First-principles data

With DFT-HSE06, we obtain for MgAl2P2 (P63/mmc) a calculated band gap of 0.3 eV.
With r2SCAN+U, we obtain for MgV4O5 (I4/m) an energy of formation of -2.3 eV/atom.
Calculations on LiBaN (P42/mmc) with DFT-HSE06 yield a calculated least direct gap of 0.52 eV.
With DFT-HSE06, we obtain for Cs2NaTaS4 (#36) a calculated least direct gap of 3.73 eV.
Calculations on Ba2BiAt (#166) with DFT-r2SCAN yield a net moment of 0.0 μB/atom.
With DD-r2SCANH with spin-orbit coupling, we obtain for KAlICl3 (#19) a calculated band gap of 7.2 eV.
With DFT-r2SCAN, we obtain for Cu3Mo2Cl9 (#8) a net moment of 0.0 μB/atom.
With DFT-r2SCAN, we obtain for UCoSi (#62) a largest atomic moment of 2.07 μB, a magnetisation of 0.33 T and a size of the spin polarisation at Fermi level of 37 %.
With r2SCAN+D4, we obtain for I7Cl (#1) a volume of 44 Å³/atom.
With r2SCAN+rVV10, we obtain for CsSn2I5 (P4/mmm) a volume of 43 Å³/atom.
With DFT-HSE06, we obtain for cubic Na3SbSe4 a calculated band gap of 1.9 eV.
With DFT-HSE06, we obtain for Cs2NaBiI6 (I4/m) a calculated least direct gap of 3.33 eV.
With DFT-PBEsol, we obtain for Ti5VGa2 (#69) an energy of formation of -0.3 eV/atom.
Calculations on Cs6Ti2S9 (#6) with r2SCAN+rVV10 yield a volume of 32 Å³/atom.
Calculations on Ba2MnPtO6 (#187) with r2SCAN+U yield an energy of formation of -2.2 eV/atom.
With DFT-PBE, we obtain for AuAl (#198) a net moment of 0.0 μB/atom.
With r2SCAN+U, we obtain for Ag3NiF6 (P4/mmm) a calculated least direct gap of 0.49 eV.
With DFT-r2SCAN, we obtain for LiMn2Ir4Ga (#166) a density of 14.92 g/cm³, an energy above competing phases of 51 meV/atom, a cohesive energy of 5.32 eV/atom and a states at Fermi level of 0.49 per eV per atom.
Calculations on ReOs3B (P63mc) with DFT-r2SCAN yield a net moment of 0.0 μB/atom.
With r2SCAN+U, we obtain for Cs2CdVF6 (#225) (remark: the magnetic order is undecided) a net moment of 0.3 μB/atom.
With HSE06+D3, we obtain for FrAlHBr3 (#14) a calculated band gap of 6.3 eV.
Calculations on BiTeF (P63mc) with r2SCAN+rVV10 yield a density of 7.32 g/cm³, an energy above competing phases of 120 meV/atom and a cohesive energy of 3.20 eV/atom.
Calculations on Ti6ZnGe (P-6m2) with DFT-r2SCAN (remark: the magnetic order is undecided) yield a largest atomic moment of 0.14 μB, a magnetisation of 0.01 T, a size of the spin polarisation at Fermi level of 7 % and a lead of parallel spins over the best other order of 0.0 meV per magnetic atom.
Calculations on U3P3S (#5) with DFT-r2SCAN yield an energy of formation of -1.4 eV/atom.
Calculations on CaSiF6 (#148) with DFT-PBE yield a net moment of 0.0 μB/atom.
Calculations on NaAlH4 (#152) with DFT-PBE yield a calculated band gap of 5.4 eV.
Calculations on PaSe2Cl (#11) with DFT-r2SCAN yield an energy of formation of -1.7 eV/atom.
With r2SCAN+rVV10, we obtain for RaI2 (#62) a net moment of 0.0 μB/atom.
With DFT-r2SCAN, we obtain for Cs2SrBr2Cl2 (I4/mmm) a volume of 41 Å³/atom.
With rev-vdW-DF2, we obtain for TlOH (#166) a calculated band gap of a free layer of 2.35 eV.
Calculations on Fe2O3 (C2/m) with DFT-r2SCAN yield a calculated band gap of 0.8 eV. In the lab, Fe2O3 (hematite, R-3c) shows a band gap of 2.2 eV.
Calculations on AcMoO3 (Pnma) (transition: Néel) with r2SCAN+U fit to orders, Monte Carlo yield a Néel temperature by the fit to orders of 340 K.